First-principles data

| Crystal | Symmetry | Theory | Heat of formation [eV per atom] |
|---|---|---|---|
| Br1 Cl1 Sn1 | R-3 | r2SCAN+rVV10 | -1.0 |